* NaBaHgBi (F$\bar{4}$3m, cubic): PBEsol (remark: doubtful) mean electronic relative permittivity 25.46, long-wavelength refractive index (mean over directions) 5.046